Formula; System; Method; Remark; Total energy relative to the ferroelectric orthorhombic (Pca2_1) film [meV per formula unit]
Y-doped tetragonal (P42/nmc) ZrO₂ with Y on 6.25% of cation sites and compensating vacancies on 1.56% of O sites; film constrained in plane to the (001) net of the polar phase, biaxially strained by -1%, own lowest-energy orientation, alloy modeled by one Zr₃₀Y₂O₆₃ SQS; LDA; the same calculation in r2SCAN+rVV10 missed its lab check; -20.6
antipolar orthorhombic Pbca Hf₀.₅Zr₀.₅O₂ with a silicon cation fraction of 6.25%; film constrained in plane to the (111) net of the polar phase, biaxially strained by -1%, own lowest-energy orientation, alloy modeled by one Hf₁₅Zr₁₅Si₂O₆₄ SQS; GGA-PBEsol; not checked against measurements; 12.9
Ba-doped tetragonal (P42/nmc) ZrO₂ with Ba on 3.12% of cation sites and compensating vacancies on 1.56% of O sites; film constrained in plane to the (001) net of the polar phase, biaxially strained by -1%, own lowest-energy orientation, alloy modeled by one Zr₃₁BaO₆₃ SQS; r²SCAN; the same calculation in r2SCAN+rVV10 missed its lab check; 33.3
Ca-doped tetragonal (P42/nmc) HfO₂ with Ca on 3.12% of cation sites and compensating vacancies on 1.56% of O sites; film constrained in plane to the (001) net of the polar phase, biaxially strained by 0%, own lowest-energy orientation, alloy modeled by one Hf₃₁CaO₆₃ SQS; HSE06 on r2SCAN+rVV10 geometries; the same calculation in r2SCAN+rVV10 missed its lab check; 60.6
antipolar orthorhombic (Pbca) ZrO₂ doped with 6.25 cat.% Al, charge-compensated by oxygen vacancies on 1.56% of the O sites; film constrained in plane to the (111) net of the polar phase, biaxially strained by +1%, own lowest-energy orientation, alloy modeled by one Zr₃₀Al₂O₆₃ SQS; HSE06 on r2SCAN+rVV10 geometries; not checked against measurements; 29.8
Ti-doped polar orthorhombic HfO₂ (Pca2₁) with Ti on 6.25% of cation sites; film constrained in plane to the (111) net of the polar phase, biaxially strained by 0%, own lowest-energy orientation, alloy modeled by one Hf₃₀Ti₂O₆₄ SQS; GGA-PBEsol; not checked against measurements; 0.0
antipolar orthorhombic (Pbca) Hf0.5Zr0.5O2 with Gd on 6.25% of the cation sites and compensating vacancies on 1.56% of the O sites; clamped to the polar phase's (001) plane at -2% biaxial strain, in its own lowest orientation, one quasi-random Hf15Zr15Gd2O63 cell; HSE06 on r2SCAN+rVV10 geometries; not checked against measurements; -39.8
Ce-doped monoclinic HfO₂ (P21/c) with 6.25% of cation sites substituted; film constrained in plane to the (111) net of the polar phase, biaxially strained by +2%, own lowest-energy orientation, alloy modeled by one Hf₃₀Ce₂O₆₄ SQS; r²SCAN; not checked against measurements; -9.0
monoclinic (P21/c) HfO2 with uncompensated vacancies on 1.56% of the O sites; clamped to the polar phase's (001) plane at -2% biaxial strain, in its own lowest orientation, Hf32O63 cell; r2SCAN+rVV10; not checked against measurements; -30.7
lanthanum-doped Hf₀.₅Zr₀.₅O₂ in the polar Pca2_1 phase, La on 6.25% of cation sites with compensating V_O on 1.56% of O sites; film constrained in plane to the (001) net of the polar phase, biaxially strained by +1%, own lowest-energy orientation, alloy modeled by one Hf₁₅Zr₁₅La₂O₆₃ SQS; HSE06 on r2SCAN+rVV10 geometries; not checked against measurements; -4.1
yttrium-doped Hf₀.₅Zr₀.₅O₂ in the polar Pca2_1 phase, Y on 6.25% of cation sites with compensating V_O on 1.56% of O sites; film constrained in plane to the (001) net of the polar phase, biaxially strained by +3%, own lowest-energy orientation, alloy modeled by one Hf₁₅Zr₁₅Y₂O₆₃ SQS; HSE06 on r2SCAN+rVV10 geometries; not checked against measurements; -23.8
Hf₀.₅Zr₀.₅O₂ (Pbcn, SG 60) with cerium at 6.25% of cation sites; film constrained in plane to the (111) net of the polar phase, biaxially strained by +3%, own lowest-energy orientation, alloy modeled by one Hf₁₅Zr₁₅Ce₂O₆₄ SQS; r2SCAN+rVV10; not checked against measurements; 45.0